First-principles data

formula; symmetry; case; method; remark; result
gallium(III) nitride; -; N_Ga, charge +1, spin 1/2, about C3v symmetry, nucleus: N with 3 Ga at 1.87 Å, 2.5 Å from the atom with the most spin; r2SCAN on HSE06 geometries; -; "quadrupolar coupling constant CQ for nitrogen-14 -0.64 MHz; local spin population from Voronoi analysis 0.214 electrons"
β-Si3N4; P63/m; B on Si's site next to P on Si's site, charge +1, spin 1/2, about C1 symmetry, nucleus: N with 3 Si at 1.74 Å, 2.83 Å from the atom with the most spin; r2SCAN on HSE06 geometries; -; "quadrupolar coupling constant CQ for nitrogen-14 -1.40 MHz; local spin population from Voronoi analysis 0.095 electrons"
Si2N2O; Cmc21; Fe on Si's site, charge 0, spin 2, about C1 symmetry, nucleus: N with 2 Si at 1.73 Å and 1 Fe at 1.81 Å, 1.81 Å from the atom with the most spin; r2SCAN on HSE06 geometries; the sign means little, as η is near 1; quadrupolar coupling constant CQ for nitrogen-14 1.33 MHz
aluminium nitride; -; O_N–V_Al, charge 0, spin 1, about Cs symmetry, nucleus: N with 3 Al at 1.87 to 1.88 Å, with the most spin, mean of 2 alike; r2SCAN on HSE06 geometries; -; "quadrupolar coupling constant CQ for nitrogen-14 4.78 MHz; local spin population from Voronoi analysis 0.720 electrons"
boron nitride; F-43m; V_B, charge -2, spin 1/2, about C3v symmetry, nucleus: N with 4 B at 1.56 to 1.59 Å, 2.44 Å from the atom with the most spin, mean of 3 alike; r2SCAN on HSE06 geometries; -; "quadrupolar coupling constant CQ for nitrogen-14 0.07 MHz; local spin population from Voronoi analysis 0.041 electrons"
elemental silicon; -; Ge_Si–N_i, charge 0, spin 1/2, about Cs symmetry, nucleus: N with 3 Si at 1.73 to 1.77 Å, part of the defect, 1.73 Å from the atom with the most spin; DFT-HSE06; -; "quadrupolar coupling constant CQ for nitrogen-14 -2.50 MHz; nuclear quadrupole coupling asymmetry η 0.71; local spin population from Voronoi analysis 0.021 electrons; s-orbital spin population in the atom's PAW sphere 0.002 electrons; PAW-sphere p spin population of the atom 0.009 electrons"